Within HSE06 defect levels and relaxation energies in a Poisson and trap-rate device model, three-coordinate oxygen vacancy neighboring scandium in a 4 nm HfO2 film with a 3.45 nm SiO2 underlayer is found to have a memory window width of 4.03 V, a log₁₀(retention time/s) of 6.76 and a log₁₀(t_erase/s) of -1.54.